Formula & Space group & System & Functional & Remark & Result \\
\hline
Ta$_2$AlC & P6$_3$/mmc & Bi$_{\mathrm{Ta}}$ & RPBE on r2SCAN geometries & not checked against measurements & solution energy of Bi relative to bulk Bi and bulk Ta 5.01 eV \\
non-crystalline In–Ga–Zn oxide with [In]:[Ga]:[Zn] = 3:2:1 & - & In atom (bonded to 6 O; 3.65 Å from the defect) (the lower in coupling of 2 such) at interstitial H (charge -1; as H on metal; nearest metals Ga at 1.6 Å, Ga at 2.9 Å, In at 3.0 Å, Zn at 3.5 Å and Ga at 3.5 Å) & HSE06 on r2SCAN geometries & such values missed their lab check, which had only other elements; a learned potential made the glass; usually not the lowest form at this charge & nuclear quadrupole interaction constant C_Q(¹¹⁵In) -121 MHz \\
non-crystalline In–Ga–Zn oxide with [In]:[Ga]:[Zn] = 1:1:4 & - & H atom (of a hydroxyl; nearest O at 0.964 and 2.78 Å; its O has Zn at 2.04 Å (which has 4 O), Zn at 2.16 Å (6 O), Zn at 2.19 Å (4 O)) at interstitial H (charge -1; as a hydroxyl; nearest metals Zn at 2.5 Å, Zn at 2.7 Å, Zn at 2.8 Å, Zn at 2.8 Å and Ga at 3.0 Å) & DFT-r2SCAN & such values missed their lab check, which had only other elements; a learned potential made the glass; metals trap two of the electrons, and in HSE06 such forms are almost never as stable as charge +1 & ²H quadrupolar coupling constant (C_Q) 0.312 MHz; asymmetry parameter of the nuclear quadrupole interaction 0.03 \\
first transition state in the aqueous cleavage of the Si-H bond of SiH2(SiH3)-H (a cluster model of silicon) by F⁻ with NH4⁺ & - & 3 further explicit waters, etchant at 1 mol/L, its parts already together, associative path; at this point: Si-F forms & B3LYP-D4/C-PCM & - & distance between the central Si and the leaving H 1.526 Å; imag. freq. (abs. value) 96 cm-1; Si-F distance (forming bond) 2.261 Å; angle between the forming bond and the leaving-group bond 178 ° \\
hydroxylated wurtzite ZnO(0001), with 5.6 bridging OH per nm² & - & surface Zn atom (bonded to 4 O; 1.3 Å below the adsorbate-free surface's top heavy atom; one of 3 alike) beside intact adsorbed Mo(CO)6, coverage 0.92 per nm² & r2SCAN ΔSCF on r2SCAN+rVV10 geometries & its lab check passed, but had no case like this; the slab has an unscreened polarization field; the slab's own field lowers the top's lines by roughly 0.2 eV against the substrate's; its calibration, in a metal, may not carry over; a bond of the surface opens & Zn 2p3/2 binding energy (referenced to the vacuum level of the adsorbate-free surface, calibrated to one measured line) 1024.44 eV \\
wurtzite AlN & P63mc & Be on Al's site next to interstitial H, charge 0, C3v symmetry, local vibrational mode: the only one, mainly a stretch of N-H & DFT-r2SCAN & - & harmonic vibrational frequency 3536 cm-1; wavenumber ν̃ in the harmonic approximation for ²H on the defect's H site 2572 cm-1; harmonic vibrational frequency with one ¹⁴N atom 1.01 Å from the defect's H replaced by ¹⁵N 3529 cm-1 \\
short-circuited W(110)/Hf$_{0.5}$Zr$_{0.5}$O$_2$(001)/W(110) capacitor with a polar Pca2_1 film & - & 8 cation planes thick, ordered alloy, bcc W strained to fit the film, abrupt single-domain model, polarization counted from cubic fluorite, polarized from bottom to top, with one added O atom in the top electrode, one per 79 Å², neutral cell & RPBE on r2SCAN+rVV10 geometries & not checked against measurements & added-O formation energy with O$_2$ at 0 K as reference, no corrections -0.57 eV \\
H$_2$/Al-terminated Al$_3$Ta(110) with an I precoverage of 6.5 nm⁻² & - & 1.4 nm² surface supercell & RPBE//rev-vdW-DF2 & the same calculation in rev-vdW-DF2 missed its lab check on clean surfaces; the layer has a lower arrangement that the search missed & binding energy to the surface (negative if bound) 0.01 eV; adsorption energy difference from the bare surface (positive if weaker) 0.00 eV \\